First-principles data

[DFT-PBEsol] GaPt₄Sc₅ (P4/mmm): K_0 = 129 GPa